Computed values

tetragonal Pt$_{4}$AlSi (P4/nmm, #129) | phonons alone in r2SCAN, at 300 K | electron λ$_{mfp}$ (300 K, r2SCAN): 64.7 nm
tetragonal LaPtGe (I4$_{1}$md, #109) | phonons alone in r2SCAN, at 300 K | electron λ$_{mfp}$ (300 K, r2SCAN): 2.2 nm